[DFT (r2SCAN)] CuIn in Imma: density of states N(E) averaged over approximately EF ± 0.2 eV = 0.269 states/eV per atom, avg. Fermi velocity vF = 10.84 10⁵ m/s
[MACE-MPA-0 (machine-learned potential)] NiAs-type CrSb, at 10 gigapascals: lowest q = 0 optical phonon frequency ν_opt (minus sign if imaginary) = 149.6 cm⁻¹
[DFT (LDA)] CdZnSSe in P3m1, +1% biaxial strain parallel to (0001): strain energy Es = 1.499 meV/atom, average in-plane stress (tensile positive) = 1.168 GPa
[MACE-MPA-0 (machine-learned potential)] TiSnSi2O8 in P3, P3 atomic arrangement with 88% mixed pairs: average volume per atom = 19.9 Å3/atom
[DFT (LDA)] TaNb2C3 in Immm, +2% biaxial strain parallel to (001): longest Ta bond length in the first coordination shell = 2.255 angstrom, out-of-plane strain normal to (001) = -1.184 %
[rev-vdW-DF2] Ge3Bi2Te6 in R3m: density of states N(E) averaged over approximately EF ± 0.4 eV = 0.251 states/eV per atom
[rev-vdW-DF2] Co2PCl in R3m, at 1 gigapascals: density of states N(E) averaged over approximately EF ± 0.2 eV = 0.482 states/eV per atom, avg. Fermi velocity vF = 2.474 10⁵ m/s, degree of spin polarisation around EF = -13.89 %, maximum local spin moment = 1.541 μ_B
[DFT-PBE] RuNiGe2 in P21: cell length a = 4.756 angstrom, lattice parameter b = 4.831 angstrom, unit-cell edge length c = 4.812 angstrom, density = 9.162 g cm⁻³, mean nearest-neighbour distance = 2.448 angstrom, angle β between the conventional lattice vectors a and c = 90.13 deg
[PET-OMat-S (machine-learned potential)] wurtzite SiGe in P63mc, +2.4% biaxial strain in the (10-10) plane, other dimensions held: strain energy Es = 13.45 meV/atom, average in-plane stress (tensile positive) = 3.894 GPa
[DFT-PBE] HoCo8NiSi2 in I41/amd: enthalpy of formation = -0.34 eV/atom
[DFT-PBEsol] GeTiO4 in P312, lattice parameters set to GeSiO4 values: calculated smallest direct gap = 4.331 eV
[DFT (LDA)] periclase (MgO): calculated VBM–CBM gap = 4.37 eV; vs experiment: band gap = 7.8 eV (rock-salt, approximate)